Computed values

Task: estimate the r²SCAN result for a helium interstitial in hexagonal YNb3O6 (space group P6322).
Answer: interstitial helium binding energy -0.45 eV, V(host + one He atom) − V(host) 2.1 Å3 and M_tot(host cell + one He atom) − M_tot(host cell) 0.00 μ_B

Task: estimate the r²SCAN result for Cs3KCo2W2N7 (space group Cmcm) (remark: the magnetic order is undecided).
Answer: magnetic moment 0.00 μB per atom

Task: estimate the r²SCAN result for triclinic CsRbLa2Th2Ti2O12 (space group P1).
Answer: mass density 6.96 g/cm3, energy relative to competing phases 131 meV atom⁻¹ and cohesive energy 6.62 eV atom⁻¹

Task: estimate the r²SCAN result for a (001)-oriented orthorhombic Zr2Ge3 surface (space group Pmmn).
Answer: workfunction 5.21 eV

Q: What does r²SCAN give for trigonal Ag3O (space group P-31m)?
A: The theoretical band gap E_g is 0.00 eV.

Task: estimate the r²SCAN result for cubic CoRh6Pd (space group Fm-3m).
Answer: maximum atomic magnetic moment μ_max 2.34 μ_B, magnetisation μ_0M 0.58 T, abs(P(E_F)) 7 % and FM stabilisation energy against the most favourable competing order 98.6 meV per magnetic atom

Task: estimate the r²SCAN result for triclinic GdGe39SbTe8Se31 (space group P1).
Answer: mass density 5.30 g/cm3, energy relative to competing phases 89 meV atom⁻¹ and cohesive energy 3.35 eV atom⁻¹

Q: What does r²SCAN+rVV10 give for a (111)-oriented monoclinic PbCdI4 surface (space group P21/c)?
A: The E_surf is 0.21 J m-2.